DFT results

compound & space group & theory & result & observed \\
\hline
Mg2O4Pb & Fd-3m & hybrid DFT (HSE06) & theoretical least direct gap 2.12 eV; theoretical band gap with spin-orbit coupling 2.13 eV & - \\
GeO4Zn2 & I-42d & HSEsol & theoretical least direct gap 3.87 eV; density 5.36 g/cm³; energy above competing phases 25 meV/atom & GeO4Zn2 (R-3): density 4.823 g/cm³; GeO4Zn2 (willemite, R-3): band gap 4.6 eV \\
BiLaO4 & C2/c & hybrid DFT (HSE06) & theoretical least direct gap 2.62 eV & - \\
ordered Sn0.125Ge0.5Si0.375 & P63mc & hybrid DFT (HSE06) & theoretical least direct gap 0.51 eV; theoretical band gap with spin-orbit coupling 0.41 eV & - \\